Computed values

GaPtRhZn in F-43m | r2SCAN meta-GGA | ε1 at 633 nm -1.2 | imaginary permittivity ε″ at 633 nm 15
HgY in Pm-3m | r2SCAN meta-GGA | ε1 at 633 nm 2.9 | imaginary permittivity ε″ at 633 nm 17
BCrPt in Cmcm | r2SCAN meta-GGA | ε1 at 633 nm -6.9 | imaginary permittivity ε″ at 633 nm 26
AlNbRu2 in P4/mmm | r2SCAN meta-GGA | ε1 at 633 nm 21 | imaginary permittivity ε″ at 633 nm 29
Ca2Ga3Ir4Sn in P-4m2 | r2SCAN meta-GGA | ε1 at 633 nm -4.0 | imaginary permittivity ε″ at 633 nm 25
AlMg2Ni3 in P6_3/mmc | r2SCAN meta-GGA | ε1 at 633 nm -8.9 | imaginary permittivity ε″ at 633 nm 17
Ce2MoN6Ta in P2_1/c | r2SCAN meta-GGA | ε1 at 633 nm 8.7 | imaginary permittivity ε″ at 633 nm 17
CaAl7 in Fm-3m | r2SCAN meta-GGA | ε1 at 633 nm -38 | imaginary permittivity ε″ at 633 nm 34
IrPd2Te6 in C2/m | r2SCAN+rVV10 | ε1 at 633 nm -2.1 | imaginary permittivity ε″ at 633 nm 17
PdPtTe3 in R-3m | r2SCAN+rVV10 | ε1 at 633 nm -13 | imaginary permittivity ε″ at 633 nm 25
AgBa2Te in Cmcm | r2SCAN+rVV10 | ε1 at 633 nm 2.4 | imaginary permittivity ε″ at 633 nm 5.8
AlGdPd in P-62m | r2SCAN meta-GGA | ε1 at 633 nm -2.5 | imaginary permittivity ε″ at 633 nm 16
CGeNb3 in Cmcm | r2SCAN meta-GGA | ε1 at 633 nm 0.57 | imaginary permittivity ε″ at 633 nm 24
CaCu2Mg in Pnma | r2SCAN meta-GGA | ε1 at 633 nm -16 | imaginary permittivity ε″ at 633 nm 8.8
3R-NbSe2 in R3m | r2SCAN+rVV10 | ε1 at 633 nm 11 | imaginary permittivity ε″ at 633 nm 5.8
GaRh3Ti2 in P-3m1 | r2SCAN meta-GGA | ε1 at 633 nm 9.8 | imaginary permittivity ε″ at 633 nm 17